Computed values

DFT-r2SCAN run on Y5Ga3 [P4/ncc] finished: DOS(E_F) = 0.68 per eV per atom
DFT-r2SCAN run on Co3GaN [Pm-3m] finished: DOS(E_F) = 0.34 per eV per atom
DFT-r2SCAN run on Ti4Ta2Nb2W [P-1] finished: DOS(E_F) = 1.36 per eV per atom
DFT-r2SCAN run on Y3RuZn8 [R3m] finished: DOS(E_F) = 0.40 per eV per atom
DFT-r2SCAN run on CaPtInSn [C2/m] finished: DOS(E_F) = 0.29 per eV per atom
DFT-r2SCAN run on Pd5ZnIn4 [P4/mmm] finished: DOS(E_F) = 0.33 per eV per atom
DFT-r2SCAN run on Na3MnV2Se6 [C2/m] finished: DOS(E_F) = 0.27 per eV per atom
DFT-r2SCAN run on AgBiSn2S4 [P2/m] finished: DOS(E_F) = 0.064 per eV per atom
DFT-r2SCAN run on RhPt2Zn [P4/mmm] finished: DOS(E_F) = 0.71 per eV per atom
r2SCAN+rVV10 run on CsCuUTe4 [P2_1/m] finished: DOS(E_F) = 0.16 per eV per atom
DFT-r2SCAN run on Sc5Ru4Al [P4/mmm] finished: DOS(E_F) = 0.54 per eV per atom
DFT-r2SCAN run on Zr8S3 [C2/m] finished: DOS(E_F) = 0.79 per eV per atom